First-principles data

| Crystal | Space group | Method | Calculated E_CBM − E_VBM in the gapped spin channel [eV] |
|---|---|---|---|
| rhombohedral CuF₁₂Ni₃Rb₂ | R3̄m | r2SCAN+U | 4.53 |
| trigonal AlO₉Sr₃V₂ | P3̄m1 | r2SCAN+U | 2.09 |
| monoclinic Ba₄GdO₁₂Pd₃ | C2/m | r2SCAN | 2.21 |
| triclinic MnP₄Si₄ | P1 | r2SCAN | 1.47 |